Simulation summary

compound  system  functional  remark  result
c-diindium trioxide  Hf-for-In substitution neighboring the O self-interstitial, charge +1, on the In site with 6 O at 2.13 to 2.23 Å, atom: O with 1 O at 1.48 Å, 1 Hf at 2.08 Å and 1 In at 2.13 Å, part of the defect  r2SCAN ΔSCF  such values missed their lab check  core-level O 1s binding-energy shift (relative to the perfect crystal) 2.61 eV; initial-state part of the O 1s shift (relative to the perfect crystal) 2.14 eV; final-state (screening) part of the O 1s shift (relative to the perfect crystal) 0.47 eV
zincblende Si0.5Ge0.5  interstitial H atom neighboring an interstitial O atom, an ordered alloy, charge +1, atom: O with 1 H at 0.98 Å, 1 Si at 1.73 Å and 1 Ge at 1.94 Å, part of the defect  HSE06 ΔSCF on r2SCAN geometries  such values missed their lab check; one k-point can split like atoms by about 0.3 eV  core-level O 1s binding-energy shift (relative to interstitial O at charge 0) 3.07 eV
a-In–Ga–Zn–O with cation ratio In:Ga:Zn = 2:1:2  O atom (neighbours Zn at 1.97 Å (which has 4 O), In at 2.11 Å (6 O), In at 2.22 Å (5 O), In at 2.34 Å (6 O); 2.72 Å from the defect) at an O vacancy holding one H (charge +1; as H on metal; the missing O was bonded to 2 In and 2 Zn; nearest metals Zn at 1.8 Å, Zn at 1.9 Å, In at 2.2 Å, In at 2.6 Å and Ga at 3.4 Å)  LAK ΔSCF on r2SCAN geometries  not checked against measurements; a learned potential made the glass; without the cell's charged background, about 0.2 eV higher per unit of positive charge  core-level O 1s binding-energy shift (relative to its element's mean in the defect-free film) 0.28 eV
amorphous form of InGaZnO4  O atom (neighbours Ga at 1.87 Å (which has 4 O), Zn at 1.92 Å (3 O), Zn at 2.08 Å (4 O), Zn at 2.19 Å (5 O)), non-defective cell, melt-quench realization 8  HSE06 ΔSCF on r2SCAN geometries  not checked against measurements; a learned potential made the glass  core-level O 1s binding-energy shift (relative to its element's mean in the defect-free film) 0.35 eV